[r2SCAN] beta-uranyl sulphate: formation energy = -2.4 eV per atom [expt.: formation enthalpy = -1845.6 kJ/mol (β, 298.15 K, solution calorimetry)]